Compound  Space group  Case  measured  Functional  Remark  Result
titanium tantalum aluminum nitride Ti<sub>3</sub>TaAl<sub>2</sub>N<sub>2</sub>  P3m1, trigonal  -  -  PET-MAD-S 1.6 (machine-learned potential)  -  bulk modulus K 148 GPa
Cu2GeTe3  Imm2  -1% biaxial strain in the (010) plane  -  r2SCAN+SOC  -  density of states N(E) averaged over approximately E<sub>F</sub> ± 0.2 eV 0.135 states/eV per atom; strain energy 1.771 meV atom⁻¹; average in-plane normal stress (+ tensile, − compressive) -1.074 GPa
MgCuZn intermetallic  I4mm, tetragonal  -  -  PET-OMAD-S (machine-learned potential)  -  elastic constant C<sub>44</sub> 67.14 GPa; isotropic Poisson ratio (VRH) 0.294; v<sub>L</sub> (polycrystal) 4.582 km/s; speed of sound (shear waves, polycrystal) 2.473 km/s; Debye temperature (elastic) 336.0 K
tantalum vanadium boride TaVB<sub>4</sub>  P6/mmm, hexagonal  2 + 2 superlattice  -  BEEF-vdW  -  average volume per atom 8.5 Å3/atom
SrGa3Al4  P4/mmm  -  -  r2SCAN+D4  -  E<sub>f</sub> -0.23 eV atom⁻¹
rubidium tantalum selenide RbTaSe<sub>2</sub>  P-6m2, hexagonal  -  -  DFT-PBEsol  -  directionally averaged hole effective mass (harmonic mean) 0.556 mₑ; Hill shear modulus 38.39 GPa; VRH Young's modulus 96.27 GPa; elastic constant C<sub>11</sub> 118.7 GPa; elastic constant C<sub>12</sub> 43.63 GPa
lutetium yttrium oxide LuYO<sub>3</sub>  P2<sub>1</sub>/m, monoclinic  -  -  DFT-HSE06  -  average volume per atom 16.3 Å3/atom
Ba<sub>2</sub>ScO<sub>3</sub>F  P4/nmm, tetragonal  -2.4% uniaxial strain along [001]  -  SG4  -  average volume per atom 16.2 Å3/atom
HfPdAgSn  F-43m  on the lattice of HfPdAgAl  -  PET-OMat-S (machine-learned potential)  without LO-TO splitting  ω<sub>max</sub>(Γ) 160 cm⁻¹
Al7As5Sb2  I-4m2  -  -  DFT-r2SCAN  -  unit cell dimension a 4.119 Å; unit-cell edge length c 40.69 Å; density 3.883 g/cm³; nearest-neighbor distance averaged over all atoms 2.502 Å
ordered CoS<sub>0.5</sub>Te<sub>0.5</sub>  P-4m2, tetragonal  -  -  DFT-r2SCAN  -  computed band-gap energy 0.00 eV
ordered AgBr<sub>1.5</sub>Cl<sub>0.5</sub>  Pm, monoclinic  -  -  rVV10  -  bulk modulus K 25 GPa
CaZrO3  R-3c  on the lattice of SrZrO3  unstrained CaZrO3 (orthorhombic perovskite, Pnma): refractive index = 2.06 (at 589 nm, greatest principal value)  HSE06+BSE  -  refractive index n at 589 nm with electron-hole interaction 2.179
Ti<sub>2</sub>Ag<sub>3</sub> intermetallic  C2/m, monoclinic  -  -  DFT-PBEsol  doubtful: two programs disagree under PBEsol  density of states N(E) averaged over approximately E<sub>F</sub> ± 0.2 eV 0.959 states/eV per atom; max. atomic spin moment m<sub>s</sub> 0.869 μB
NaLiSnO3  C2  -  -  DFT-PBEsol  doubtful: the cell and its end members may not have kept one structure  alloy formation enthalpy from the C2/c parent compounds Na<sub>2</sub>SnO<sub>3</sub> and Li<sub>2</sub>SnO<sub>3</sub> 41.00 meV atom⁻¹
Mo3AlGa2Sb3  Fmm2  -  -  DFT (LDA)  doubtful: it includes the strain energy of another functional's geometry  alloy formation enthalpy from the I4mm parent compounds MoAlSb and MoGaSb 1.597 meV atom⁻¹